Computed values

We ran DFT-r2SCAN on an O atom (bonded to 1 In, 1 Ga and 1 Zn; 3.31 Å from the defect) at an O vacancy (charge 0; the missing O was bonded to 1 In, 2 Ga and 1 Zn; nearest metals Zn at 1.5 Å, Ga at 1.7 Å, Ga at 2.3 Å, In at 2.4 Å and Ga at 3.7 Å) in low-density amorphous InGaZnO<sub>4</sub> (5.53 g/cm³) (remark: not checked against measurements; a learned potential made the glass; with the core hole its sign may differ) and found that its initial-state contribution to the O 1s binding energy shift from the average over O atoms in the defect-free film is 0.08 eV and its O 1s binding energy shift without final-state effects, relative to the same atom in the absence of the defect is 0.01 eV.